compound  method  electron DOS effective mass [m0]  effective density of states in the conduction band at room temperature [cm⁻³]  energy of the next same-spin conduction band above the lowest conduction band [eV]  effective hole mass [m0]  hole density-of-states effective mass [m0]  effective valence band density of states (300 K) [cm⁻³]
CdCl2-type NiI₂  r2SCAN+U+rVV10  6.8  4.5e+20  0.16  1.5  5.7  3.4e+20